Simulation summary

crystal & symmetry & theory & r²SCAN linear thermal expansion coefficient α$_c$ at 300 K [ppm/K] \\
\hline
MgCu$_2$SiSe$_4$ & I-42m & r²SCAN, quasi-harmonic to first order & 10.3 \\